DFT results

PBEsol+DMFT run on Mg₃Rh₂Cu (Cmmm) finished: largest lasting moment of a d shell in the paramagnet = 0.015 μB, largest instantaneous moment of a d shell = 0.947 μB, mass enhancement of the quasiparticles = 1.048
PET-MAD-S 1.6 (machine-learned potential) run on BaMg₂S₃ (P3̄m1) finished: volume = 22.1 Å³/atom
PET-OMat-S (machine-learned potential) run on In4P2AsSb (P3m1) finished: shear modulus (Hill average) = 20.99 GPa, Young's modulus (Hill average) = 54.86 GPa, elastic constant C11 = 76.17 GPa, elastic constant C12 = 32.94 GPa, elastic constant C13 = 29.04 GPa, elastic constant C33 = 91.63 GPa
vdW-DF2 run on Mg2NiAu (Fm-3m) finished: density of states within about 0.2 eV of the Fermi level = 0.445 states/eV per atom, mean Fermi velocity = 7.964 10⁵ m/s
vdW-DF-cx run on GaAsO₄ (I4₁/amd) finished: hole mass (harmonic mean over directions) = 2.172 m_e
SevenNet-l3i5 (machine-learned potential) run on Sn₂TiSe₆ (R3̄) (remark: doubtful: it includes the strain energy of another functional's geometry) finished: formation energy = -0.59 eV/atom
MACE-MPA-0+D3(BJ) (machine-learned potential) run on HfTeHBr (R3m) finished: elastic constant C44 = 19.08 GPa, Poisson's ratio (Hill average) = 0.258
MACE-MPA-0 (machine-learned potential) run on WH (P6₃/mmc) finished: volume = 8.9 Å³/atom
DFT (PBEsol) run on WNbSi (Pmmn) finished: phonon-limited resistivity at 300 K = 30.0 μΩ cm
hybrid DFT (HSE06) run on BaPd2Ge (R-3m) (remark: doubtful) finished: mean Fermi velocity = 6.421 10⁵ m/s
DFT (r2SCAN) run on HfS (F4̄3m) finished: density of states within about 0.2 eV of the Fermi level = 1.117 states/eV per atom, mean Fermi velocity = 3.416 10⁵ m/s, energy relative to the P-6m2 structure = 791.0 meV/atom
MS-B86bl run on L12 Fe3Pt (Pm-3m) finished: theoretical band gap = 0.00 eV
PET-OMat-S (machine-learned potential) run on VFe3O6 (R3) (remark: not the ground state; doubtful: the result may have an error that comes from the set-up or the analysis) finished: highest zone-centre vibration of the computed cell = 617.9 cm⁻¹
DFT (r2SCAN) run on BaGaBi (P3m1) finished: elastic constant C33 = 47.37 GPa, elastic constant C44 = 27.69 GPa, Poisson's ratio (Hill average) = 0.268, longitudinal speed of sound in a polycrystal = 2.988 km/s, transverse speed of sound in a polycrystal = 1.681 km/s, elastic Debye temperature = 171.9 K
hybrid DFT (HSE06) run on CaSi₂Al₂ (P4/nmm) finished: density of states within about 0.2 eV of the Fermi level = 0.304 states/eV per atom
hybrid DFT (HSE06) run on LaRh₂In₂B (P4/mmm), fixed LaCo₂In₂B cell finished: density of states within about 0.2 eV of the Fermi level = 0.492 states/eV per atom
DFT (PBEsol) run on HfRh₂Zn (Fm3̄m) finished: formation energy = -0.82 eV/atom
PET-OMat-S (machine-learned potential) run on Pt₅SnSb (P4/mmm) finished: shear modulus (Hill average) = 50.62 GPa, Young's modulus (Hill average) = 138.2 GPa, elastic constant C11 = 225.9 GPa, elastic constant C12 = 149.0 GPa, elastic constant C13 = 139.0 GPa, elastic constant C33 = 233.4 GPa
PET-MAD-S 1.6+D3(BJ) (machine-learned potential) run on AgCuCdSiS4 (I-4) (remark: without LO-TO splitting) finished: highest zone-center phonon frequency = 488 cm-1
DFT (r2SCAN) run on PbMg2HgTe4 (P2/m) finished: highest zone-centre vibration of the computed cell = 253.4 cm⁻¹
HSE12s run on Y₂C electride, (0001)-plane biaxial strain: -1.6% (remark: without LO-TO splitting) finished: highest zone-center phonon frequency = 424 cm-1
hybrid DFT (HSE06) run on IrRh₇ (Fm3̄m) finished: density of states within about 0.2 eV of the Fermi level = 0.887 states/eV per atom, shear modulus (Hill average) = 186.4 GPa, Young's modulus (Hill average) = 465.3 GPa, elastic constant C11 = 505.1 GPa, elastic constant C12 = 208.8 GPa, elastic constant C44 = 217.4 GPa
hybrid DFT (HSE06) run on Cu₃Al (I4/mmm) finished: theoretical band gap = 0.00 eV
PET-OMat-S (machine-learned potential) run on In₆NPSb₄ (Pmm2) finished: bulk modulus = 44 GPa
evGW0@PBEsol run on AgTaF₆ (P4₂/mcm) finished: theoretical band gap = 7.33 eV
DFT (r2SCAN) run on AuIn (I4₁/amd) finished: volume = 20.3 Å³/atom
DFT (PBEsol) run on BeHgZnS₃ (Imm2), (100)-plane biaxial strain: -0.75% (remark: without LO-TO splitting) finished: highest zone-center phonon frequency = 541 cm-1
DFT (r2SCAN) run on SnZrI6 (R-3) finished: volume = 41.1 Å³/atom
DFT (r2SCAN) run on AgSn₂ (C2/m) finished: volume = 23.7 Å³/atom
DFT (r2SCAN) run on Co₃Cu (Immm) finished: volume = 11.0 Å³/atom
DFT (PBEsol) run on IrAg₂Cu₃ (P2/m) (remark: without LO-TO splitting) finished: highest zone-center phonon frequency = 239 cm-1
r2SCAN+D3(BJ) run on Zr₂SnPtSe₈ (P3m1), (0001)-plane biaxial strain: +3% (remark: without LO-TO splitting) finished: highest zone-center phonon frequency = 249 cm-1